First-principles data

| Crystal | Symmetry | Functional | Result |
|---|---|---|---|
| SnCd3Ag4 | #51 | r²SCAN | calculated density 9.47 g/cm3; cohesion energy 2.25 eV atom⁻¹; density of states at the Fermi level 0.28 per eV per atom |
| Re2Co21B6 | Fm-3m | r²SCAN | shear modulus 113 GPa; Young's modulus E 297 GPa |